Simulation summary

Pt5PdAg2 (Amm2, no. 38) was studied in WC, where its near-Fermi-level density of states (DOS, window half-width ≈ 0.4 eV) equals 1.084 states/eV per atom. Within optB88-vdW, PbZrY (P4/nmm, no. 129) is found to have a near-Fermi-level density of states (DOS, window half-width ≈ 0.4 eV) of 0.836 states/eV per atom. RuCuW4Ta4 (Cmmm, no. 65) was studied in PBEsol, where its near-Fermi-level density of states (DOS, window half-width ≈ 0.4 eV) equals 0.664 states/eV per atom, its isotropic shear modulus μ (Hill approximation) equals 97.72 GPa, its aggregate Young's modulus Y (VRH) equals 260.9 GPa, its ω_max(Γ) of the simulation cell equals 205.6 cm-1, its mixing enthalpy with respect to I4/mmm Ta2W2Ru and I4/mmm Ta2W2Cu equals 22.06 meV per atom and its Poisson's ratio νH in the Hill approximation equals 0.335. Within GAM, anti-CdI2-type tantalum hemicarbide is found to have a near-Fermi-level density of states (DOS, window half-width ≈ 0.4 eV) of 0.253 states/eV per atom. Within LDA, Ta2ZrN3 (P-62c) is found to have a near-Fermi-level density of states (DOS, window half-width ≈ 0.4 eV) of 0.259 states/eV per atom. SrCaY2Au4Zn4 (C2/m) (+1.2% biaxial strain in the (001) plane) was studied in r²SCAN (remark: doubtful: the average over energy may be far from the value at the Fermi level itself, and can even change the other way), where its near-Fermi-level density of states (DOS, window half-width ≈ 0.4 eV) equals 0.584 states/eV per atom. InGa2Te2 (Cm) was studied in LDA, where its near-Fermi-level density of states (DOS, window half-width ≈ 0.4 eV) equals 0.323 states/eV per atom and its mixing enthalpy with respect to R-3m In3Te2 and R-3m Ga3Te2 equals 4.069 meV per atom. GaAl3Rh4Y2 (Amm2, no. 38) was studied in rSCAN, where its near-Fermi-level density of states (DOS, window half-width ≈ 0.4 eV) equals 0.462 states/eV per atom. Within r²SCAN+SOC, Ga4PN3 (Pm-3m) is found to have a near-Fermi-level density of states (DOS, window half-width ≈ 0.4 eV) of 0.276 states/eV per atom. Within rMS-RPBEl, Sn8AuAgIr2 (I4/mmm, no. 139) (+4.5% shear strain between [001] and [100]) is found to have a near-Fermi-level density of states (DOS, window half-width ≈ 0.4 eV) of 0.413 states/eV per atom. WMoSi4C6 (P3m1) was studied in BLYP, where its near-Fermi-level density of states (DOS, window half-width ≈ 0.4 eV) equals 0.324 states/eV per atom. Within r²SCAN+rVV10, NiRuNbW (P-1, no. 2) (remark: doubtful: the average over energy may be far from the value at the Fermi level itself, and can even change the other way) is found to have a near-Fermi-level density of states (DOS, window half-width ≈ 0.4 eV) of 0.709 states/eV per atom.